First-principles data

NH3 adsorbed on the Mo/N-terminated (001) surface of β-Mo2N | r²SCAN+rVV10//rev-vdW-DF2 (remark: the same calculation in rev-vdW-DF2 missed its lab check; the program warned about an electronic state) | adsorption energy (negative if bound) -1.35 eV
the reaction Al(MeCp)(CH3)2* → Al(CH3)2* + (MeCp)* on Al/Sc-terminated Al3Sc(111) | RPBE//rev-vdW-DF2 (remark: this method puts whole depositions too far uphill) | reaction energy (each species adsorbed separately) -1.01 eV
OH-covered (0001) face of α-Al2O3 bearing 15.3 bridging OH groups per square nanometre, ordered monolayer of the silanetriol C12H12O3Si (O-H* + R-Si(OH)3 → O-Si(OH)2R* + H2O, R = biphenyl-4-yl), coverage 3.41 molecules nm⁻², 2 per surface cell | rev-vdW-DF2 (remark: not checked against measurements; the silanes aren't cross-linked) | reaction energy per molecule (from the uncoated surface and the gas, negative if favourable) -0.78 eV | reaction energy per area (from the uncoated surface and the gas, negative if favourable) -2.7 eV/nm²
rock-salt MgO, substitutional niobium on the magnesium site, most stable geometry for each charge state | HSE06 (remark: the supercell may bias an open shell's anisotropy; not checked against measurements) | lowest principal value of the elastic dipole (positive if it expands the crystal) (charge +2, Fermi level at the valence band top) 7.1 eV | middle principal value of the elastic dipole (positive if it expands the crystal) (charge +2, Fermi level at the valence band top) 9.0 eV | highest principal value of the elastic dipole (positive if it expands the crystal) (charge +2, Fermi level at the valence band top) 9.0 eV
amorphous SiO2 surface bearing 4.1 OH groups per nm², reaction O-H* + Mo(NtBu)2(NMe2)2 → O-Mo(NtBu)2(NMe2)* + HNMe2 (Mo(NtBu)2(NMe2)2 = bis(tert-butylimido)bis(dimethylamido)molybdenum) at a full inhibitor layer of trimethoxy(propyl)silane (bound by Si(nPr)(OMe)3 + H* → SiC5H13O2* + CH4O; 2.8 per nm²), supercell area 1.45 nm², p_gas = 10 Pa | transition-state theory on HSE06-D3(BJ)//r²SCAN+rVV10 (remark: not checked against measurements; from a constrained structure, not a true saddle; one patch of a glass that a learned potential made; the final products' energy is unknown; the slab has a lower form; with estimated vibrations) | log10 of the net rate per site in s⁻¹, ignoring competing reactions (150 °C) -64.2 | log10 of the net rate per site in s⁻¹, ignoring competing reactions (250 °C) -53.4 | log10 of the net rate per site in s⁻¹, ignoring competing reactions (350 °C) -46.1
2H-WS2 (P63/mmc) substitutionally doped with tantalum to 5.7×10²⁰ cm⁻³ (3.12% of the tungsten sites), layered crystal in bulk form, neutral dopant superlattice, r2SCAN+rVV10 cell parameters of the undoped host, SOC excluded | TASK on r²SCAN+rVV10 geometries (remark: the same calculation in HSE06 missed its lab check) | optical effective mass (undoped host with as many holes in rigid bands) 0.740 m_e | unscreened plasma energy (undoped host with as many holes in rigid bands) 1.04 eV
gas-phase electron-impact dissociative ionization VOBr2 + e⁻ → Br⁺ + VOBr + 2e⁻ | ωB97M-V//ωB97X-D3(BJ) (remark: not checked against measurements; unsure, as CCSD(T) disagrees) | thermochemical threshold energy at 0 K 14.84 eV
diamond cubic Si, substitutional nitrogen impurity, charge state -1, off-center N, free-carrier scattering neglected | r²SCAN + T-matrix and Boltzmann transport (remark: this method missed its lab check on dopants that give free carriers) | lattice thermal conductivity at 300 K (1e17 defects/cm³) 164 W/(m K) | lattice thermal conductivity at 300 K (1e18 defects/cm³) 160 W/(m K) | lattice thermal conductivity at 300 K (1e19 defects/cm³) 133 W/(m K) | lattice thermal conductivity at 300 K (1e20 defects/cm³) 70.6 W/(m K)
ZnInGaO4 [R3m], La on In's site, ordered model, neutral | PBEsol (partly with r²SCAN force constants) + T-matrix (remark: not checked against measurements; the real, disordered material conducts heat much less well) | resonant phonon-scattering frequency 1.7 THz
H_i defect in amorphous In-Ga-Zn oxide, cation ratio In:Ga:Zn = 5:1:3, avg. over sites | r²SCAN (remark: a learned potential made the glass; probably too shallow; leaves out levels buried in the valence band, so may be too shallow) | filled Kohn-Sham level of H relative to the conduction band minimum (charge -1) -0.73 eV
amorphous Ta2O5 surface bearing 4.7 OH groups per nm², HfCl4 adsorbed on a full inhibitor layer of acetic acid (bound by AcOH + OH* → C2H3O2* + H2O; 3.9 per nm²), 1.27 nm² supercell | ωB97M-V//r²SCAN+rVV10 (remark: not checked against measurements; one patch of a glass that a learned potential made; the slab has a lower form) | molecular adsorption energy (negative if bound) -1.89 eV
bare (111) face of copper, reaction [C6H6N]* + HfCpCl3 → Cl* + [C6H6N]Hf(C5H5)Cl2 (HfCpCl3 = trichloro(cyclopentadienyl)hafnium) at a full inhibitor layer of aniline (bound by aniline → C6H6N* + ½ H2; 5.4 per nm²), supercell area 1.48 nm², p_gas = 10 Pa | transition-state theory on r²SCAN+rVV10 (remark: not checked against measurements; a surface atom is drawn up, over an unknown barrier; an inhibitor lifts off the surface, over an unknown barrier; from a constrained structure, not a true saddle; includes a rearrangement of the surface; the top may be a constrained point on the way into the layer; the true top may be higher; with estimated vibrations) | Arrhenius activation energy of the reaction from the adsorbed state (250 °C) 2.03 eV | log10 of the prefactor of the reaction from the adsorbed state in s⁻¹ (250 °C) 12.7 | log10 of the rate constant of the reaction from the adsorbed state in s⁻¹ (250 °C) -6.8 | log10 of the reaction probability per collision (250 °C) -21.2
the aqueous cleavage of the Ti-O bond of Ti(OH)3-OTi(OH)3 (a cluster model of TiO2) by water (helped by NH3), 3 further explicit waters, etchant at 1 mol/L, hydrolysis | LC-ωPBE-D3(BJ)/SMD//B3LYP-D4 (remark: this method missed its lab check; the metal has fewer neighbors than in many solids, so may react far more easily than its film; the metal may hold too few waters; ωB97M-V's barriers on metals are below measured ones; forms with a further bridge, which can be much lower, were left out) | Gibbs energy barrier at 25 °C (largest rise from the reactants or any minimum reached first) 41.4 kJ/mol | log10 of the Eyring rate per bond in s⁻¹ (25 °C, 1 mol/L of etchant) 5.5
amorphous Ga-Zn-O with Ga:Zn = 1:2, O atom (of a hydroxyl; neighbours Ga at 1.88 Å (which has 4 O), Zn at 1.99 Å (4 O); H at 0.989 Å; 0.99 Å from the defect) at interstitial H (charge +1; as a hydroxyl; nearest metals Ga at 2.4 Å, Zn at 2.4 Å, Zn at 2.4 Å, Zn at 2.7 Å and Zn at 2.9 Å) | r²SCAN (remark: such values missed their lab check; a learned potential made the glass; includes a lasting rearrangement of the glass; the sign means little, as η is near 1) | quadrupole coupling C_Q of ¹⁷O 5.56 MHz | field-gradient asymmetry η 0.79
silylation channel of the gas-phase Al(CH3)3 + Si2H6 reaction leading to Al(SiH3)(CH3)2 + SiH3CH3 | r²SCAN-D4//ωB97X-D3(BJ) (remark: not checked against measurements) | reaction enthalpy at 298 K 1.8 kJ/mol
vacancy-compensated Ca-doped Pca2₁ HfO2, Ca on 3.12% of cation sites and vacancies on 1.56% of O sites, (111) epitaxial film, biaxial strain of -2%, alloy modelled by one Hf31CaO63 SQS, spatially uniform switching via a tetragonal structure | LDA (remark: the same calculation in r2SCAN+rVV10 missed its lab check; the tetragonal structure is no minimum here, so the path may pass by others; real films switch at far lower fields) | intrinsic coercive field from the path's steepest slope (forward) 13.2 MV/cm | intrinsic coercive field from the path's steepest slope (backward) 10.3 MV/cm